Simulation summary

## decomposition of surface-bound Rh(CH₂CHCH₂)₃ to surface-bound Rh(CH₂CHCH₂)₂(CH₂CHCH) and H on Rh(111) already carrying 12.7 H adatoms per nm², 1.57 nm² cell
optB88-vdW//rev-vdW-DF2 results
remark: the same calculation in rev-vdW-DF2 missed its lab check on clean surfaces' barriers; any barrier to entering the layer is left out
ETS − E(gas-phase reactant): -0.58 eV

## reaction RuCp2* → Ru(cyclo[CCHCHCHCH])(Cp)* + H* on Ru(0001) precovered with 1.9 (Cp) per nm², 1.59 nm² cell
rev-vdW-DF2 results
remark: this method missed its lab check on clean surfaces' barriers; any barrier to entering the layer is left out
ETS − E(gas-phase reactant): -0.57 eV

## the reaction Ru(chd)(CO)3* → Ru(chd)(CO)2* + CO* on Al-terminated RuAl(100), chd: 1,3-cyclohexadiene
r2SCAN+rVV10//rev-vdW-DF2 results
remark: the same calculation in rev-vdW-DF2 missed its lab check; DFT didn't follow the whole path
ETS − E(gas-phase reactant): -0.90 eV

## reaction cyclo[CH(SiCl₃)CHCHCHCH]* → (Cp)* + SiCl₃* on Si-terminated CoSi₂(111)
RPBE//rev-vdW-DF2 results
ETS − E(gas-phase reactant): 2.15 eV

## dissociation of H from adsorbed SiH₃OC(CH₃)(CHC(CH₃)(O)), leaving SiH₂OC(CH₃)(CHC(CH₃)(O))* with H* also adsorbed, at Mo(110)
r2SCAN+rVV10//rev-vdW-DF2 results
remark: the same calculation in rev-vdW-DF2 missed its lab check; it probably has a faster way to split
ETS − E(gas-phase reactant): -4.82 eV

## reaction Al(CH3CH(CH2)CH3)2(CH2CHCH2)* → Al(CH3CH(CH2)CH3)(CH2CHCH2)* + CH3CH(CH2)CH3* on Al/Co-terminated CoAl(110)
r2SCAN+rVV10//rev-vdW-DF2 results
remark: the same calculation in rev-vdW-DF2 missed its lab check; the slab's lower magnetic state isn't used
ETS − E(gas-phase reactant): -3.21 eV

## (CH₃)₂NNH₂* → CH₃N(CH₂)NH₂* + H* on Ir(111) precovered with 11.6 F/nm², 1.03 nm² cell
r2SCAN+rVV10//rev-vdW-DF2 results
remark: the same calculation in rev-vdW-DF2 missed its lab check on clean surfaces' barriers; any barrier to entering the layer is left out
ETS − E(gas-phase reactant): -4.15 eV

## the reaction CH3Cl* → CH3* + Cl* on Co(0001)
RPBE//rev-vdW-DF2 results
ETS − E(gas-phase reactant): 0.68 eV

## reaction RuCp2* → Ru(cyclo[CCHCHCHCH])(Cp)* + H* on Ru/Si-terminated CsCl-type RuSi(110)
RPBE//rev-vdW-DF2 results
remark: the barrier may be too low, as DFT didn't follow the whole path
ETS − E(gas-phase reactant): 1.07 eV

## I loss step SiI₃N(C(CH₃)(NCH₃))(CH₃)* → SiI₂N(C(CH₃)(NCH₃))(CH₃)* + I* on the Si-terminated RhSi(011) slab (MnP prototype, cell axes b < a < c)
rev-vdW-DF2 results
remark: this method missed its lab check
ETS − E(gas-phase reactant): -1.50 eV

## reaction cyclo[CH(SiH₃)CHCHCHCH]* → (Cp)* + SiH₃* on Si-terminated TaSi₂(10-12)
r2SCAN+rVV10//rev-vdW-DF2 results
remark: the same calculation in rev-vdW-DF2 missed its lab check
ETS − E(gas-phase reactant): -1.02 eV

## the reaction Ni(tmeda)Cl2* → Ni(CH3N(CH2)CH2CH2N(CH3)CH3)Cl2* + H* on Al/Ni-terminated NiAl(110) precovered with 12.2 Al per nm², 1.64 nm² cell, tmeda: tetramethylethylenediamine
r2SCAN+rVV10//rev-vdW-DF2 results
remark: the same calculation in rev-vdW-DF2 missed its lab check on clean surfaces' barriers; only an estimate, as no saddle converged; may be bound too weakly, as this method favours another spin
ETS − E(gas-phase reactant): -0.97 eV

## reaction Co(iPr-amd)2* → Co(CH3CH(CH3)NC(CH3)NC(CH3)CH3)(iPr-amd)* + H* on Co/Si-terminated CoSi(100), iPr-amd: N,N'-diisopropylacetamidinate
r2SCAN+rVV10//rev-vdW-DF2 results
remark: the same calculation in rev-vdW-DF2 missed its lab check; the energy of spin polarization is rev-vdW-DF2's; may be bound too weakly, as this method favours another spin; the slab's lower magnetic state isn't used
ETS − E(gas-phase reactant): -3.15 eV

## surface decomposition of SiClF₃* to SiClF₂* + F* on the Si termination of TiSi₂(111) in the C54 phase
RPBE//rev-vdW-DF2 results
remark: DFT didn't follow the whole path
ETS − E(gas-phase reactant): 1.20 eV

## reaction Cu(acac)2* → Cu(acac)* + acac* on Al-terminated θ-CuAl2(001) precovered with 15.9 Al per nm², 1.83 nm² cell, acac: acetylacetonate
r2SCAN+rVV10//rev-vdW-DF2 results
remark: the same calculation in rev-vdW-DF2 missed its lab check on clean surfaces' barriers; the saddle is mainly another motion than the bond's breaking
ETS − E(gas-phase reactant): -4.34 eV

## reaction Ni(iPr-amd)2* → Ni(CH3CH(CH3)NC(CH2)NCH(CH3)CH3)(iPr-amd)* + H* on Ni/Si-terminated NiSi(111) precovered with 2.6 Si per nm², 1.54 nm² cell, iPr-amd: N,N'-diisopropylacetamidinate
r2SCAN+rVV10//rev-vdW-DF2 results
remark: the same calculation in rev-vdW-DF2 missed its lab check on clean surfaces' barriers
ETS − E(gas-phase reactant): -1.05 eV

## loss of one Cl atom from adsorbed SiH₃Cl to the surface, forming SiH₃* and Cl*, on Si-terminated MoSi₂(112) in the tetragonal phase
RPBE//rev-vdW-DF2 results
ETS − E(gas-phase reactant): 0.66 eV

## bond scission step AlH(CH₃)₂* → Al(CH₃)₂* + H* on the Al/Sc-terminated (111) facet of Al₃Sc decorated with Al adatoms at 16.4 nm⁻², 1.16 nm² cell
r2SCAN+rVV10//rev-vdW-DF2 results
remark: the same calculation in rev-vdW-DF2 missed its lab check on clean surfaces' barriers; the barrier may be too high, as the path starts above the reactants' lowest state; counts from the reactant's rearranged layer
ETS − E(gas-phase reactant): -1.09 eV

## TiI₄* ⟶ TiI₃* + I* at the Al-terminated (110) facet of γ-phase TiAl
optB88-vdW//rev-vdW-DF2 results
remark: the same calculation in rev-vdW-DF2 missed its lab check; DFT didn't follow the whole path
ETS − E(gas-phase reactant): -0.95 eV

## dissociation of adsorbed SiI₃N(CH₃)₂ into adsorbed N(CH₃)₂ and SiI₃ on the Si-terminated Mo₃Si(110) surface
r2SCAN+rVV10//rev-vdW-DF2 results
remark: the same calculation in rev-vdW-DF2 missed its lab check
ETS − E(gas-phase reactant): -1.00 eV

## the reaction SiHCl3* → SiCl3* + H* on W(110)
RPBE//rev-vdW-DF2 results
remark: it probably has a faster way to split; the saddle is mainly another motion than the bond's breaking; the top lies below the separated reactants or products
ETS − E(gas-phase reactant): 0.43 eV